{"formula": "orthorhombic CaTiO3", "xc": "r²SCAN", "D_calc [g/cm^3]": 4.05, "energy relative to competing phases [meV/atom]": -32, "cohesive energy of the solid [eV per atom]": 6.51, "experiment": "density 4 g/cm³ (perovskite, approximate)"}
{"formula": "Ce1 Cu2 In1", "sg": "Fm-3m", "xc": "r²SCAN", "D_calc [g/cm^3]": 8.28, "energy relative to competing phases [meV/atom]": 32, "cohesive energy of the solid [eV per atom]": 3.83, "total DOS at the Fermi energy [per eV per atom]": 0.82}
{"formula": "In2 Sn1 Y1", "sg": "P4/mmm", "xc": "GGA-PBEsol", "D_calc [g/cm^3]": 7.49, "energy relative to competing phases [meV/atom]": -1, "total DOS at the Fermi energy [per eV per atom]": 0.46}
{"formula": "1T-SiS2", "xc": "r²SCAN", "D_calc [g/cm^3]": 2.63, "energy relative to competing phases [meV/atom]": 132, "cohesive energy of the solid [eV per atom]": 4.15, "experiment": "SiS2 (Ibam): cohesive energy 4.21 eV per atom (heats of formation); SiS2 (orthorhombic, Ibam): density 2.04 g/cm³"}
{"formula": "Pd2 Se3", "sg": "Pmmn", "xc": "r2SCAN+rVV10", "D_calc [g/cm^3]": 6.31, "energy relative to competing phases [meV/atom]": 35, "cohesive energy of the solid [eV per atom]": 3.71}
{"formula": "Hf6C", "sg": "R-3", "xc": "r²SCAN", "D_calc [g/cm^3]": 12.78, "energy relative to competing phases [meV/atom]": 51, "total DOS at the Fermi energy [per eV per atom]": 0.50}
{"formula": "Ba2 O4 Si1", "sg": "Pnma", "xc": "r²SCAN", "D_calc [g/cm^3]": 4.65, "energy relative to competing phases [meV/atom]": 104, "cohesive energy of the solid [eV per atom]": 6.01, "experiment": "density 5.4 g/cm³"}
{"formula": "Cs1 La1 Te3 Zn1", "sg": "Cmcm", "xc": "r2SCAN+rVV10", "D_calc [g/cm^3]": 5.22, "energy relative to competing phases [meV/atom]": -3, "cohesive energy of the solid [eV per atom]": 3.72, "experiment": "density 5.248 g/cm³ (orthorhombic, 153 K, calculated from X-ray cell)"}
{"formula": "Ag2 Au1 In1", "sg": "I4/mmm", "xc": "r²SCAN", "D_calc [g/cm^3]": 11.92, "energy relative to competing phases [meV/atom]": 27, "cohesive energy of the solid [eV per atom]": 3.00, "total DOS at the Fermi energy [per eV per atom]": 0.27}
{"formula": "TiNb3C4", "sg": "Cmmm", "xc": "r²SCAN", "D_calc [g/cm^3]": 7.08, "energy relative to competing phases [meV/atom]": 1, "cohesive energy of the solid [eV per atom]": 7.55, "total DOS at the Fermi energy [per eV per atom]": 0.36}
{"formula": "Au1 Li2 Zn1", "sg": "F-43m", "xc": "r²SCAN", "D_calc [g/cm^3]": 7.85, "energy relative to competing phases [meV/atom]": -31, "cohesive energy of the solid [eV per atom]": 2.45, "total DOS at the Fermi energy [per eV per atom]": 0.31}
{"formula": "Hf2TiO6", "sg": "Pbcn", "xc": "r²SCAN", "D_calc [g/cm^3]": 8.09, "energy relative to competing phases [meV/atom]": 25, "cohesive energy of the solid [eV per atom]": 7.47}